NH3(ads) on Ru(10-15) precovered with cyclopentadienyl (Cp) groups at 1.8 per nm², 1.69 nm² cell | r²SCAN+rVV10//rev-vdW-DF2 (remark: the same calculation in rev-vdW-DF2 missed its lab check on clean surfaces; the clean surface's cell may differ in width) | change in adsorbate binding energy from the clean surface (positive = weakened, negative = strengthened): 0.33 eV
CH3CH2O(ads) on Mo(110) precovered with cyclopentadienyl (Cp) groups at 2.3 per nm², 1.75 nm² cell | optB88-vdW//rev-vdW-DF2 (remark: the same calculation in rev-vdW-DF2 missed its lab check on clean surfaces; the clean surface's cell may differ in width) | change in adsorbate binding energy from the clean surface (positive = weakened, negative = strengthened): 0.13 eV